Computed values

formula	space group	case	method	result
ordered Sn0.5Si3.5C	Cm, No. 8	ε_biax = -0.8% in the (001) plane	DFT-r2SCAN	distance from silicon to the furthest atom in its first coordination sphere 2.536 angstrom; out-of-plane strain normal to (001) 0.454 %
Y2Al3Si2	C2/m, No. 12	ε_biax = -1.2% in the (100) plane	DFT-r2SCAN	distance from silicon to the furthest atom in its first coordination sphere 2.990 angstrom; out-of-plane strain normal to (100) 0.532 %
orthorhombic tridymite (SiO2)	C2221	+1% uniaxial strain along [100]	DFT-PBEsol	distance from silicon to the furthest atom in its first coordination sphere 1.621 angstrom; mean transverse normal strain 0.181 %
SnGe4Si7	Cm, No. 8	ε_biax = -1% in the (010) plane	DFT-PBEsol	distance from silicon to the furthest atom in its first coordination sphere 2.537 angstrom; out-of-plane strain normal to (010) 0.506 %
Si7C	Pm	+1% biaxial strain in the (100) plane	DFT-r2SCAN	distance from silicon to the furthest atom in its first coordination sphere 2.458 angstrom; out-of-plane strain normal to (100) -0.263 %
ZnSiO3	Ibam	-1% uniaxial strain along [001]	DFT-r2SCAN	distance from silicon to the furthest atom in its first coordination sphere 1.621 angstrom; mean transverse normal strain 0.510 %
Si2CN4	Aea2, No. 41	ε_biax = -3% in the (010) plane	DFT-HSE06	distance from silicon to the furthest atom in its first coordination sphere 1.714 angstrom; out-of-plane strain normal to (010) 0.974 %
ZrNbSiGe	Pmmm, No. 47	-	DFT-r2SCAN	distance from silicon to the furthest atom in its first coordination sphere 2.682 angstrom
wurtzite-stannite MgCu2SiSe4	-	ε_biax = +3% in the (010) plane	DFT-r2SCAN	distance from silicon to the furthest atom in its first coordination sphere 2.330 angstrom; out-of-plane strain normal to (010) -2.592 %
Rb2Si2Se5	C2/c, No. 15	ε_biax = -2.4% in the (001) plane	DFT-r2SCAN	distance from silicon to the furthest atom in its first coordination sphere 2.319 angstrom; out-of-plane strain normal to (001) 1.470 %
Co3RuNi4Si4	P-1	+2% biaxial strain in the (100) plane	DFT-r2SCAN	distance from silicon to the furthest atom in its first coordination sphere 2.935 angstrom; out-of-plane strain normal to (100) -1.639 %
Ge6Si5C3	Cm, No. 8	under uniaxial strain of -2% in the [001] direction	DFT-r2SCAN	distance from silicon to the furthest atom in its first coordination sphere 2.340 angstrom; mean transverse normal strain 0.548 %
ordered Ge1.25Si1.75C	Pm, No. 6	at a pressure of 15 GPa	DFT-r2SCAN	distance from silicon to the furthest atom in its first coordination sphere 2.302 angstrom; volume strain ε_V -9.946 %
GeSi2O6	C222, No. 21	ε_biax = +1.6% in the (001) plane	DFT-r2SCAN	distance from silicon to the furthest atom in its first coordination sphere 1.616 angstrom; out-of-plane strain normal to (001) -2.012 %
Zr2TiCo2Si3	Cmc21, No. 36	-	DFT-r2SCAN	distance from silicon to the furthest atom in its first coordination sphere 2.949 angstrom
Ag2SiSeTe2	Cmc21, No. 36	ε_biax = -0.8% in the (100) plane	DFT-r2SCAN	distance from silicon to the furthest atom in its first coordination sphere 2.473 angstrom; out-of-plane strain normal to (100) 0.958 %